DFT results

sodium dysprosium sulfide (NaDyS$_{2}$) in No. 166, (0001) surface plane by r2SCAN+rVV10 -> surface energy 0.7 J/m2
lithium copper antimonide (LiCuSb) in No. 216, (100) surface plane by PBEsol -> surface energy 1.0 J/m2
barium tin sulfide (BaSnS$_{3}$) in No. 62, (111) surface plane by r2SCAN -> surface energy 0.4 J/m2
Hg-Sn compound HgSn$_{8}$ in No. 25, (111) surface plane by r2SCAN+rVV10 (remark: may be polar) -> surface energy 0.6 J/m2
Sr-Au-Sn compound SrAu$_{2}$Sn$_{2}$ in No. 129, (100) surface plane by r2SCAN -> surface energy 0.7 J/m2
BPH$_{4}$ (110) in No. 19 by r2SCAN+rVV10 -> surface energy 0.1 J/m2
Ac$_{2}$O$_{2}$Te (001) in No. 139 by r2SCAN+rVV10 -> surface energy 0.9 J/m2
copper germanide (Cu$_{7}$Ge$_{2}$) in No. 189, (10$\bar{1}$0) surface plane by PBEsol -> surface energy 1.1 J/m2
ZnGa$_{2}$O$_{4}$ (zinc gallate) in No. 148, (10$\bar{1}$1) surface plane by r2SCAN -> surface energy 1.3 J/m2
ZnN$_{2}$O$_{2}$F$_{4}$ (001) in No. 59 by r2SCAN+rVV10 -> surface energy 0.3 J/m2
magnesium nickel rhodium phosphide (MgNi$_{3}$Rh$_{3}$P$_{4}$) in No. 187, (10$\bar{1}$1) surface plane, spin-unpolarized by r2SCAN -> surface energy 1.3 J/m2
zinc scandium oxide (ZnSc$_{2}$O$_{4}$) in No. 227, (100) surface plane by r2SCAN (remark: may be polar) -> surface energy 1.7 J/m2
GaInZnGeAs$_{4}$ (100) in No. 82 by r2SCAN -> surface energy 0.8 J/m2
Al$_{2}$GaZn$_{4}$Au$_{3}$Li$_{10}$As$_{10}$ (101) in No. 21 by r2SCAN -> surface energy 0.5 J/m2
La3Ti2Ge4N11 in P42bc, (100) surface by r2SCAN (remark: may be polar) -> surface energy 1.9 J/m2
zirconium nickel aluminum silicide (ZrNi$_{2}$Al$_{4}$Si) in No. 139, (101) surface plane, spin-unpolarized by r2SCAN+rVV10 -> surface energy 1.8 J/m2
Nb-V-Zn-Ga compound NbVZn$_{4}$Ga$_{2}$ in No. 123, (112) surface plane by r2SCAN -> surface energy 1.7 J/m2
thallium samarium tungsten oxide (TlSmW$_{2}$O$_{8}$) in No. 15, (31$\bar{1}$) surface plane by r2SCAN+rVV10 -> surface energy 1.0 J/m2
Zr8O15 in P1, (010) surface by r2SCAN (remark: may be polar) -> surface energy 1.3 J/m2
cobalt aluminum silicide (CoAlSi$_{6}$) in No. 148, (12$\bar{3}$2) surface plane, spin-unpolarized by r2SCAN -> surface energy 1.2 J/m2
V-Ni-Be compound VNiBe$_{2}$ in No. 225, (210) surface plane by PBEsol -> surface energy 2.6 J/m2
orthorhombic zinc germanium nitride (110) in No. 33 by r2SCAN -> surface energy 1.8 J/m2
lead tin tantalum oxide (Pb$_{2}$SnTa$_{4}$O$_{13}$) in No. 8, (010) surface plane by PBEsol (remark: perhaps lowered by a distortion) -> surface energy 1.0 J/m2
TaC (tantalum carbide) in No. 194, (10$\bar{1}$1) surface plane by r2SCAN -> surface energy 2.6 J/m2; vs experimental value: TaC (phase not stated): mean surface energy 1.29 J/m² (1373 K)
CdIn2Sn in P4/mmm, (221) surface by r2SCAN -> surface energy 0.3 J/m2
NaGeN (10$\bar{1}$1) in No. 160 by r2SCAN+rVV10 (remark: may be polar) -> surface energy 1.2 J/m2
niobium rhodium carbide (Nb$_{2}$RhC) in No. 166, (10$\bar{1}$1) surface plane by PBEsol -> surface energy 2.5 J/m2
WP (tungsten phosphide) in No. 109, (103) surface plane by r2SCAN -> surface energy 1.8 J/m2
BaBeSiSe4 in Ama2, (100) surface by r2SCAN -> surface energy 0.5 J/m2
ordered In$_{1.5}$Ga$_{0.5}$O$_{3}$ (10$\bar{1}$7) in No. 146 by r2SCAN (remark: may be polar) -> surface energy 1.4 J/m2
sodium barium tungsten oxide (Na$_{2}$BaW$_{2}$O$_{8}$) in No. 148, (01$\bar{1}$5) surface plane by r2SCAN -> surface energy 0.3 J/m2
CsAlO$_{2}$ (cesium aluminate) in No. 227, (111) surface plane by r2SCAN -> surface energy 1.0 J/m2